{"compound": "hexagonal GaN", "system": "Rh_{i} center, charge +2, spin 1/2, about Cs symmetry, nucleus: Ga with 4 N at 1.92 to 1.96 Å, 3.88 Å from the atom with the most spin", "method": "HSE06", "remark": "the isotropic part lacks core polarization", "A_iso(⁶⁹Ga) [MHz]": 29.2, "b(⁶⁹Ga) (axial hf term, A∥ = a + 2b) [MHz]": 4.07}
{"compound": "beta-Ga2O3", "space_group": "#12", "system": "Rh_{Ga} center, charge +1, spin 1/2, on the Ga site with 6 O at a mean 2.00 Å, about Cs symmetry, nucleus: Ga with 4 O at 1.82 to 1.88 Å, 3.36 Å from the atom with the most spin, mean of 2 alike", "method": "DD-PBE0 on HSE06 geometries", "remark": "the isotropic part lacks core polarization", "A_iso(⁶⁹Ga) [MHz]": -17.7, "b(⁶⁹Ga) (axial hf term, A∥ = a + 2b) [MHz]": -0.43}
{"compound": "ZB GaAs", "system": "(B_{Ga} + H_{i}) complex, charge 0, spin 1/2, about C3v symmetry, nucleus: Ga with 4 As at 2.43 to 2.45 Å, 2.43 Å from the atom with the most spin, mean of 3 alike", "method": "HSE06", "remark": "the isotropic part lacks core polarization", "A_iso(⁶⁹Ga) [MHz]": -54.6, "b(⁶⁹Ga) (axial hf term, A∥ = a + 2b) [MHz]": 0.49}